Computed values

Crystal & Symmetry & Method & Result \\
\hline
Sc₄PdIn₃ & P4/mmm & SevenNet-l3i5 (machine-learned potential) & mean atomic volume 22 Å³ per atom \\
melilite-type Sr₂MnSi₂O₇ & - & PBEsol+DMFT & largest long-lived d-shell local moment in the paramagnetic state 4.840 μB; largest instantaneous d-shell moment m_inst 4.856 μB \\